Simulation summary

r²SCAN molecular dynamics run on GaP in F-43m, P primary knock-on atom (PKA), PKA bonded to 4 Ga, 144-atom supercell, T = 0 K, recoil about 3° off [111] and 68° from the direction to a bonded neighbor, impact parameter 2.0 Å with the Ga atom 4.0 Å ahead, single trajectory at a PKA energy of 11.9 eV finished: final N_vac(Ga) = 0.00, final N_vac(P) = 0.00, residual misplaced atom count (interstitial, shifted or anti-site) = 2, number of same-species replacements = 1, final displacement of the primary knock-on atom = 3.6 angstrom